Calculated properties

wurtzite AlN (P63mc), Os on Al's site, charge -1, spin 1, about C3v symmetry, nucleus: N with 4 Al at 1.88 to 1.90 Å, 3.61 Å from the atom with the most spin, mean of 3 alike / PBEsol on HSE06 geometries / isotropic ¹⁴N hyperfine coupling a 1.33 MHz / axial ¹⁴N hyperfine coupling b (A∥ = a + 2b) 0.23 MHz / quadrupole coupling eQVzz/h of ¹⁴N -0.12 MHz / net spin on the atom (in its Voronoi cell) 0.013 electrons
alpha-gallium mononitride, technetium replacing gallium, charge +1, spin 1/2, about Cs symmetry, nucleus: N with 1 Tc at 1.92 Å and 3 Ga at 1.98 to 2.01 Å, 1.92 Å from the atom with the most spin / r2SCAN on HSE06 geometries (remark: in a test radical the isotropic part was over 25% off the all-electron value) / isotropic ¹⁴N hyperfine coupling a 1.13 MHz / axial ¹⁴N hyperfine coupling b (A∥ = a + 2b) 2.43 MHz
h-BN (P63/mmc), Si on B's site next to interstitial H, at the measured lattice, charge +1, spin 1/2, about Cs symmetry, nucleus: N with 3 B at 1.45 to 1.46 Å, 2.84 Å from the atom with the most spin / PBEsol on HSE06 geometries (remark: this charge is never the stable one) / isotropic ¹⁴N hyperfine coupling a 15.9 MHz / axial ¹⁴N hyperfine coupling b (A∥ = a + 2b) 4.81 MHz / quadrupole coupling eQVzz/h of ¹⁴N 0.43 MHz / net spin on the atom (in its Voronoi cell) 0.099 electrons
sinoite (disilicon dinitride oxide), B on the Si site complexed with Al on the Si site (B_Si–Al_Si), charge +1, spin 3/2, about C1 symmetry, nucleus: N with 2 Si at 1.77 Å and 1 Al at 1.90 Å, 2.99 Å from the atom with the most spin / DD-PBE0 on HSE06 geometries / isotropic ¹⁴N hyperfine coupling a 8.66 MHz / axial ¹⁴N hyperfine coupling b (A∥ = a + 2b) 12.7 MHz / quadrupole coupling eQVzz/h of ¹⁴N 4.91 MHz / net spin on the atom (in its Voronoi cell) 0.811 electrons
hafnium zirconate (HfZrO₄) (Pc, #7), Ti on the Hf site complexed with N on the O site (Ti_Hf–N_O), polar orthorhombic phase, Hf and Zr in alternate (001) planes, charge 0, spin 1/2, on the O site with 2 Hf and 1 Zr at a mean 2.11 Å, about C1 symmetry, nucleus: N with 1 Ti at 1.94 Å, 1 Hf at 2.26 Å and 1 Zr at 2.29 Å, part of the defect and with the most spin / PBEsol on HSE06 geometries (remark: this charge is never the stable one) / isotropic ¹⁴N hyperfine coupling a 15.6 MHz / axial ¹⁴N hyperfine coupling b (A∥ = a + 2b) 32.3 MHz / quadrupole coupling eQVzz/h of ¹⁴N 5.12 MHz / net spin on the atom (in its Voronoi cell) 0.744 electrons
β-trisilicon tetranitride (P6₃/m, #176), Ag on the Si site (Ag_Si), charge 0, spin 3/2, about Cs symmetry, nucleus: N with 2 Si at 1.73 Å and 1 Ag at 1.97 Å, with the most spin / DD-PBE0 on HSE06 geometries / isotropic ¹⁴N hyperfine coupling a 17.4 MHz / axial ¹⁴N hyperfine coupling b (A∥ = a + 2b) -6.79 MHz / quadrupole coupling eQVzz/h of ¹⁴N -1.27 MHz / net spin on the atom (in its Voronoi cell) 0.760 electrons
wurtzite zinc(II) oxide, N on the O site complexed with Li on the Zn site (N_O–Li_Zn), charge -1, spin 1/2, about C3v symmetry, nucleus: N with 3 Zn at 1.92 to 1.93 Å and 1 Li at 2.32 Å, part of the defect and with the most spin / DD-PBE0 on HSE06 geometries / isotropic ¹⁴N hyperfine coupling a 26.4 MHz / axial ¹⁴N hyperfine coupling b (A∥ = a + 2b) 37.7 MHz / quadrupole coupling eQVzz/h of ¹⁴N 5.34 MHz / net spin on the atom (in its Voronoi cell) 0.840 electrons
monoclinic zirconium oxide, Ti on the Zr site complexed with N on the O site (Ti_Zr–N_O), charge 0, spin 1/2, on the O site with 3 Zr at a mean 2.09 Å, about C1 symmetry, nucleus: N with 1 Ti at 1.96 Å and 2 Zr at 2.18 to 2.24 Å, part of the defect and with the most spin / PBEsol on HSE06 geometries (remark: this charge is never the stable one) / isotropic ¹⁴N hyperfine coupling a 13.6 MHz / axial ¹⁴N hyperfine coupling b (A∥ = a + 2b) 31.8 MHz / quadrupole coupling eQVzz/h of ¹⁴N 5.62 MHz / net spin on the atom (in its Voronoi cell) 0.754 electrons